Calculated properties

Ac2Lu2Te5S [Cm] was studied in BEEF-vdW, where its lowest optical phonon at the zone centre (negative if imaginary) equals 34.94 cm⁻¹.